Q: What does PBEsol give for Sb replacing Te (site 4 of 5) in Mn3Cd2Te5 (Cm, monoclinic) (1 in 15) (remark: not the ground state)?
A: The lattice parameter along the a axis is 7.781 Å, the cell length b is 4.496 Å, the c lattice constant is 18.25 Å, the mean dopant-site bond length (CN = 4) is 2.679 Å and the relative change in volume per atom is -0.974 %.

Task: estimate the PBE result for the (110) cubic CdS surface (F-43m, cubic) (4.2 Å film).
Answer: average nearest-neighbor distance 2.473 Å, slab thickness between the outermost nuclei 2.427 Å and shortest nearest-neighbor distance 2.473 Å

Q: What does LDA give for a neutral Ga monovacancy (site 1 of 3) in Ga3InSe4 (P3m1, trigonal) (under -1% of biaxial strain in the (0001) plane, 32-atom cell, from the pure elements) (remark: doubtful: it includes the strain energy of another functional's geometry)?
A: The defect formation enthalpy ΔHf is 2.49 eV.

Q: What does HSE06@PBE give for the (110) SnCs2Br2I4 surface (Imm2, orthorhombic) (13.2 Å film)?
A: The CBM depth below vacuum is 4.96 eV.